Simulation summary

formula	system	method	remark	result
amorphous In-Zn oxide (In:Zn = 1:3)	Zn atom (bonded to 5 O; 3.13 Å from the defect) at interstitial H (charge -1; as H on metal; nearest metals Zn at 1.7 Å, Zn at 1.8 Å, Zn at 2.5 Å, Zn at 2.6 Å and Zn at 3.0 Å)	HSE06 on r2SCAN geometries	such values missed their lab check; a learned potential made the glass; usually not the lowest form at this charge; includes a lasting rearrangement of the glass	⁶⁷Zn quadrupolar coupling constant C_Q -21.4 MHz
hydroxylated monoclinic HfO2(001), with 7.6 bridging OH per nm²	reaction O-H* + InMe3 → O-InMe2* + CH4 (first ligand exchange), 1.06 nm² cell	rev-vdW-DF2//r2SCAN+rVV10	r2SCAN+rVV10 missed its lab check on barriers	barrier height ΔE‡ referenced to the adsorbed reactant state 0.49 eV; ΔE‡ relative to separated reactants -0.47 eV; backward activation energy from the adsorbed product complex 1.67 eV; largest energy rise from any state to any later state along the reaction coordinate, including product desorption 0.49 eV